Computed values

compound & symmetry & case & method & remark & result \\
\hline
La3Te2S(11-20) slab & P-3m1, no. 164 & 8.6 Å film & HSE12s & doubtful: it includes the strain energy of another functional's geometry & E_surf 0.77 J/m^2 \\
Bi2AsS2(010) slab & C2/m, no. 12 & 4.0 Å film & PET-OMat-S (machine-learned potential) & - & E_surf 0.30 J/m^2 \\
Pt5Ni3Si8 & Pm & Ru substituting for Ni (site 1 of 3), 1 in 6 & OFR2 & doubtful: it includes the strain energy of another functional's geometry & energy of substitution -0.47 eV \\
Rb2WBr6(111) slab & Fm-3m, no. 225 & 6.0 Å film & optB88-vdW & - & electronic DOS in a window of about ±0.2 eV centered on the Fermi energy 1.377 states/eV per atom \\
Ti2SiMoC4 & P3m1, no. 156 & Ge on the C site (next to 1 Si and 3 Ti), 1 in 16 & r2SCAN meta-GGA & - & energy of substitution 3.06 eV \\
SrLa2Bi9 & P4/mmm, no. 123 & neutral vacant Bi site (site 3 of 4), 24-atom cell, from the pure elements & DFT (PBEsol) & - & E_f 1.01 eV \\
Y2Sc4Sn3O2(101) slab & I4/mmm, no. 139 & 8.5 Å film & HSE06 hybrid DFT & - & CBM depth below vacuum 2.81 eV \\
Ca4SnP & P4/mmm, no. 123 & - & DFT (PBEsol) & - & electronic DOS in a window of about ±0.4 eV centered on the Fermi energy 0.392 states/eV per atom \\
MgAg2SiTe4(100) slab & I-42m, no. 121 & 9.4 Å film & HSE06 hybrid DFT & doubtful: the cells may differ in a second way, such as a distortion that only some of them made, so their differences needn't come from the stated change & CBM depth below vacuum 4.35 eV \\
LiTlHgTe2 & C2/m, no. 12 & - & HSE06 hybrid DFT & - & computed minimum direct band gap 1.323 eV \\
zinc sulfide (ZnS) & P3m1, no. 156 & Ta on the Zn site (site 2 of 8), 1 in 24 & r2SCAN meta-GGA & - & energy of substitution 3.43 eV \\
ZrSnSe4 & I-4, no. 82 & Sb on the Sn site, 1 in 5 & DFT (PBEsol) & doubtful: the moment doesn't fit the electron count, so bands are partly filled on this k-mesh & total spin moment ms of the cell 0.704 Bohr magnetons; largest local spin magnetic moment μ_spin 0.063 Bohr magnetons \\
La2Pd6Al & P-3m1 & (10-10) surface, 9.9 Å film & r2SCAN meta-GGA & - & E_surf 1.34 J/m^2 \\
Y2LuScO6(11-20) slab & P-6m2, no. 187 & 5.4 Å film & HSEsol+SOC & - & computed band gap 3.84 eV \\
SrYF5 & C2/m & - & HSE06 hybrid DFT & - & computed band gap 8.49 eV \\
La4SSe5 & Immm & (100) surface, 8.6 Å film & mBEEF & - & E_vac − E_VBM 5.46 eV \\
TiFeSi & Pnma, no. 62 & - & HSE06 hybrid DFT & doubtful & computed minimum direct band gap 0.540 eV \\
BeGeSb2 & I-42d & (110) surface, 4.1 Å film & HISS & - & computed minimum direct band gap 1.518 eV \\
ordered Mg0.75Zn0.25O & P-43m, no. 215 & neutral vacant Zn site, 32-atom cell & r2SCAN meta-GGA & - & total spin moment ms of the cell 2 Bohr magnetons; largest local spin magnetic moment μ_spin 0.338 Bohr magnetons \\
ReSeTe(001) slab & F-43m, no. 216 & 15.3 Å film & HISS+SOC & - & vacuum work function 4.77 eV \\
rhombohedral perovskite LaCuO3 & - & Cl on the O site, 1 in 24 & HISS & doubtful: the cell isn't fully relaxed & electronic DOS in a window of about ±0.4 eV centered on the Fermi energy 0.074 states/eV per atom \\
ScMnRh2 & Fm-3m, no. 225 & - & DFT (PBEsol) & - & E_f -0.55 eV/atom \\
PtNiF2 & R-3m & (11-20) surface, 4.2 Å film & HSE06 hybrid DFT & doubtful & vacuum work function 4.30 eV \\
In7GaSe8 & R3m & - & r2SCAN+D3(BJ) & - & reciprocal of the direction-averaged inverse hole effective mass 0.230 m_0 \\
NbW3Mo2C3 & P3m1, no. 156 & Mn on the Nb site, 1 in 4 & MACE-MPA-0 (machine-learned potential) & - & energy of substitution 1.04 eV \\
InGe & P4/mmm, no. 123 & - & AM05 & doubtful: it relaxed to a cell whose proportions differ from the given one's by over 8% & V/N 21.7 Å³ per atom \\
Pb3SnSSe3 & Pmm2, no. 25 & P on the Se site (site 2 of 3), 1 in 12 & DFT (PBEsol) & doubtful & energy of substitution 1.20 eV \\
Cr2TiHf2N5 & Imm2, no. 44 & - & v2-sregTM & - & electronic DOS in a window of about ±0.4 eV centered on the Fermi energy 0.372 states/eV per atom; spin polarisation of the electronic states near the Fermi level -6.91 %; largest local spin magnetic moment μ_spin 2.488 Bohr magnetons \\
TaRu2 & I4_1/amd, no. 141 & - & HSE06 hybrid DFT & doubtful: it includes the strain energy of another functional's geometry & E_f -0.34 eV/atom \\
ordered Na0.5Li0.5O & Cm, no. 8 & - & HSE06 hybrid DFT & doubtful: the cell and its end members may not have kept one structure & mixing energy relative to LiO and NaO in the C2/m structure 6.917 meV atom⁻¹ \\
dinickel germanide (Ni2Ge) & P-62m, no. 189 & neutral Ge antisite on the Ni site (13-fold site), 27-atom cell & r2SCAN+rVV10+SOC & - & electronic DOS in a window of about ±0.4 eV centered on the Fermi energy 0.298 states/eV per atom \\
Ba2Zr3O8(110) slab & C2/m, no. 12 & 11.5 Å film & HSE06 hybrid DFT & - & computed minimum direct band gap 5.223 eV \\